Simulation summary

Compound, Space group, Case, Theory, Remark, Result
ordered Ga0.5In0.5As0.5Sb0.5, Pmm2, +2.25% [100]/[010] shear strain, PBE+D3, -, ΔE vs. the undeformed cell 0.793 meV per atom; shear stress 0.390 GPa
InGaO3, R-3, under biaxial strain of +1.2% in the (0001) plane, PBE, -, ΔE vs. the undeformed cell 3.393 meV per atom; average in-plane stress (tensile positive) 4.091 GPa
SiO2, P6222, -1% biaxial strain in the (0001) plane, Tersoff (force field), -, ΔE vs. the undeformed cell 0.920 meV per atom; average in-plane stress (tensile positive) -1.033 GPa
kesterite-type Cu2ZnSnSe4, -, under biaxial strain of -1.2% in the (001) plane, PBE+D3(BJ), -, ΔE vs. the undeformed cell 1.347 meV per atom; average in-plane stress (tensile positive) -0.805 GPa
Ag2S, Cmcm, -0.5% biaxial strain in the (001) plane, RPBE, -, ΔE vs. the undeformed cell 0.250 meV per atom; average in-plane stress (tensile positive) -0.365 GPa
TaSiC2, P3m1, +1.5% biaxial strain in the (0001) plane, MACE-MPA-0 (machine-learned potential), -, ΔE vs. the undeformed cell 5.601 meV per atom; average in-plane stress (tensile positive) 4.733 GPa
moissanite-6H (SiC), -, "+2% biaxial strain in (10-10), no Poisson relaxation", PET-OMat-S (machine-learned potential), -, ΔE vs. the undeformed cell 13.73 meV per atom; average in-plane stress (tensile positive) 10.03 GPa
GaBS2, P-6m2, +2.4% biaxial strain in the (0001) plane, rev-vdW-DF2, -, ΔE vs. the undeformed cell 12.13 meV per atom; average in-plane stress (tensile positive) 4.577 GPa
In3GaN4, P3m1, +1.2% biaxial strain in the (10-10) plane, CHGNet 0.3.0 (machine-learned potential), -, ΔE vs. the undeformed cell 2.062 meV per atom; average in-plane stress (tensile positive) 1.844 GPa
ordered SrHf0.5Zr0.5N2, C2/m, [100] axis strained uniaxially by +1.5%, vdW-DF-C09, -, ΔE vs. the undeformed cell 3.210 meV per atom; uniaxial stress (tension positive) 4.832 GPa
MnFe4, I4/mmm, +1% biaxial strain in the (001) plane, CHGNet 0.3.0 (machine-learned potential), doubtful: it relaxed to a cell whose proportions differ from the given one's by over 8%, ΔE vs. the undeformed cell 0.335 meV per atom; average in-plane stress (tensile positive) 0.648 GPa
Mg2CdZn3O6, Pmmm, -1.6% biaxial strain in the (001) plane, r2SCAN, -, ΔE vs. the undeformed cell 5.691 meV per atom; average in-plane stress (tensile positive) -5.491 GPa
Na2TeO3, Pma2, [100] axis strained uniaxially by +0.75%, PET-OMAD-S (machine-learned potential), -, ΔE vs. the undeformed cell 0.228 meV per atom; uniaxial stress (tension positive) 0.620 GPa
HfZrTiSiO8, P2, "+2% biaxial strain in the (100) plane, other dimensions held", PBEsol, -, ΔE vs. the undeformed cell 11.57 meV per atom; average in-plane stress (tensile positive) 7.855 GPa
MnP-type PtGe, -, "+2% [010] uniaxial strain, lateral dimensions fixed", PET-OMAD-S (machine-learned potential), -, ΔE vs. the undeformed cell 3.803 meV per atom; uniaxial stress (tension positive) 3.753 GPa
CuAlSiSe4, I-4, under biaxial strain of +3% in the (001) plane, PBE, -, ΔE vs. the undeformed cell 7.481 meV per atom; average in-plane stress (tensile positive) 1.600 GPa
NiCoPt2, Cmmm, under biaxial strain of +1% in the (010) plane, EAM (force field), -, ΔE vs. the undeformed cell 1.079 meV per atom; average in-plane stress (tensile positive) 1.360 GPa
In4Ga2P5As, Pm, -2% biaxial strain in the (100) plane, PBE, -, ΔE vs. the undeformed cell 6.219 meV per atom; average in-plane stress (tensile positive) -2.007 GPa
CdZn5S5Se, P3m1, under biaxial strain of +2% in the (11-20) plane, PBE+D3, -, ΔE vs. the undeformed cell 6.310 meV per atom; average in-plane stress (tensile positive) 2.445 GPa
Ba2ScTaO6, P4/mmm, "+1.5% biaxial strain in (110), no Poisson relaxation", PBE, -, ΔE vs. the undeformed cell 6.031 meV per atom; average in-plane stress (tensile positive) 4.615 GPa
cubic SrTiO3, -, "+1.6% biaxial strain in (001), no Poisson relaxation", PBEsol, -, ΔE vs. the undeformed cell 7.820 meV per atom; average in-plane stress (tensile positive) 6.643 GPa
ordered ZnSe0.5S0.5, P3m1, [11-20] axis strained uniaxially by -2%, PBEsol, -, ΔE vs. the undeformed cell 2.269 meV per atom; uniaxial stress (tension positive) -1.764 GPa
ordered Sn0.25Si0.25Ge0.5, R3m, "-3% biaxial strain in (0001), no Poisson relaxation", PET-MAD-S 1.6 (machine-learned potential), -, ΔE vs. the undeformed cell 22.11 meV per atom; average in-plane stress (tensile positive) -5.077 GPa
Y2BiO2, I4/mmm, +0.75% biaxial strain in the (001) plane, PET-OMAD-S (machine-learned potential), -, ΔE vs. the undeformed cell 1.319 meV per atom; average in-plane stress (tensile positive) 1.409 GPa